Simulation summary

According to HSE06 on r²SCAN geometries, an O atom (bonded to 2 In, 1 Ga and 1 Zn at 1.92 to 2.18 Å) in a-InGaZnO4 at a low density of 5.24 g/cm³ (quenched structure 7, no defects) (remark: such values missed their lab check; a learned potential made the glass) has an electric quadrupole coupling constant C_Q of the O-17 nucleus of 2.86 MHz.